DFT results

| crystal | space group | theory | remark | energy of mixing from GeNb2SiSb2 and GeNb2GaSb2 in the P-4m2 structure [meV/atom] |
|---|---|---|---|---|
| Ge2Nb4GaSiSb4 | I-42m, No. 121 | optB88-vdW | doubtful: it includes the strain energy of another functional's geometry | -8.012 |